First-principles data

C3H9ClSn (P21/m), at 1 GPa by mBJ → CBM effective mass 1.70 m₀
monoclinic C5H13Cl3N2Mg (P21, #4) by HLE17 → CBM effective mass 1.19 m₀
rhombohedral In2O6BrCl (R3m, #160) by GGA-PBEsol → CBM effective mass 0.70 m₀
GdCuO2 (P63/mmc) by r²SCAN (remark: doubtful) → CBM effective mass 0.71 m₀
monoclinic Mo3WO12 (Cm, #8) by DFT-LDA (remark: doubtful) → CBM effective mass 0.87 m₀
kyanite (Al2SiO5), (001) plane strained biaxially by +2% by r²SCAN (remark: doubtful: a label or description may not fit the structure that was computed) → CBM effective mass 0.41 m₀
hexagonal PbCdSe2 (P63mc, #186), uniaxial strain ε = -3% along [11-20] by GGA-PBEsol → CBM effective mass 0.25 m₀
monoclinic C28H22O2S4 (P21/c, #14), at p = 0.5 GPa by SCC-DFTB+LJ (tight binding) → CBM effective mass 5.92 m₀
monoclinic C6H11F6N2P (P21/c, #14) by TASK (remark: doubtful) → CBM effective mass 4.79 m₀
trigonal Hf2CN4 (P-3m1, #164) by GGA-PBEsol → CBM effective mass 1.08 m₀
BaNiC2O6 (R-3m) by r2SCAN-L (remark: not the ground state; doubtful) → CBM effective mass 1.76 m₀
orthorhombic MgV2O5 (Cmcm, #63) by GGA-PBEsol → CBM effective mass 2.27 m₀
orthorhombic Ga2BN3 (Imm2, #44), at p = 10 GPa by GAM → CBM effective mass 0.29 m₀
Sc2InSbO6 (R3) by LAK → CBM effective mass 1.76 m₀
dehydroxylated pyrophyllite (Al2Si4O11) by rev-vdW-DF2 → CBM effective mass 0.50 m₀
CsRbNaAs (P63mc), at 1 GPa by r2SCAN+D3(BJ)-ATM → CBM effective mass 0.18 m₀
trigonal CaSn2Te3 (P-3m1, #164), (0001) plane strained biaxially by -1% by HSE → CBM effective mass 0.18 m₀
tetragonal CsRbF4 (I41/amd, #141) by r2SCAN+SOC (remark: doubtful) → CBM effective mass 3.84 m₀
Sr2MgO2I2 (C2/m) by GGA-PBEsol → CBM effective mass 0.29 m₀
Zn2Si2P3Sb (C2), on the lattice of Zn2Si2P3As by PBEsol+D3 → CBM effective mass 0.29 m₀
orthorhombic MgCdSe2 (Amm2, #38) by r2SCAN+D3(BJ) → CBM effective mass 0.19 m₀
tetragonal Cs3SeO4F (I4/mcm, #140) by r²SCAN → CBM effective mass 0.55 m₀
triclinic C15H10Se2 (P-1, #2) by rVV10 → CBM effective mass 2.89 m₀
rhombohedral SrSnF6 (R-3, #148) by GGA-PBEsol → CBM effective mass 0.73 m₀